DFT results

According to r²SCAN, tungsten (W) in Im-3m, No. 229 (under a constant hydrostatic tension of 2 GPa, in tension along [111], other stresses relaxed, stress and strain counted from the hydrostatic state) has a distance between the W-W neighbours that the load stretches most (at 0% tensile strain) of 2.748 Å, a distance between the W-W neighbours that the load stretches most (at 1% tensile strain) of 2.776 Å, a distance between the W-W neighbours that the load stretches most (at 2.5% tensile strain) of 2.817 Å, a distance between the W-W neighbours that the load stretches most (at 5% tensile strain) of 2.886 Å, a distance between the W-W neighbours that the load stretches most (at 7.5% tensile strain) of 2.954 Å and a distance between the W-W neighbours that the load stretches most (at 10% tensile strain) of 3.023 Å.
At the HSE06+rVV10 on r2SCAN+rVV10 geometries level, one Sn atom on a free-standing trigonal-prismatic (1H) WS<sub>2</sub> monolayer lacking one S atom in the upper face and the S atom directly beneath it (where it lands, in a periodic sheet of 79 atoms) shows a highest filled level relative to the vacuum (on the atom's side) of -5.48 eV and a lowest empty level relative to the vacuum (on the atom's side) of -4.53 eV.